Calculated properties

monoclinic ordered Cs0.5Rb0.5AuTeSe2 (C2) was studied in r²SCAN+D3(BJ)-ATM, where its hole effective mass (harmonic mean over directions) equals 0.741 m0 and its CsAuTeSe2–RbAuTeSe2 mixing energy (C2/c endmembers as reference) equals 3.509 meV per atom.